Calculations on the (100) surface of CsGdTe4 [P4/nbm] (13.5 Å film) with hybrid DFT (HSE06) yield a maximum local spin moment of 7.103 Bohr magnetons.

Calculations on the monoclinic WNiO4(001) surface [P21/c] (t_film = 5.0 Å) with PBEsol+U yield a maximum local spin moment of 1.721 Bohr magnetons.